Computed values

initially bare Al(110), then modified (added O: 6.7 per nm²), recoil ejection of Al from the surface, kick along the outward normal to the Al atom, which has 7 Al-Al and 4 Al-O bonds to the surface and lies 1.75 Å below the highest atom, 0.90 nm² cell at 0 K by r²SCAN molecular dynamics (remark: not checked against measurements) => estimated outward kinetic energy of the ejected Al atom after a recoil of 8.683 eV 0.48 eV, estimated outward kinetic energy of the ejected Al atom after a recoil of 8.885 eV 0.64 eV, estimated outward kinetic energy of the ejected Al atom after a recoil of 12.91 eV 4.24 eV